{"formula": "lead tin titanium oxide Pb₂SnTiO₆", "sg": "#99", "xc": "PBEsol+U", "remark": "doubtful: it includes the strain energy of another functional's geometry", "relative total energy (P4/mmm phase taken as zero) [meV per atom]": -13.41}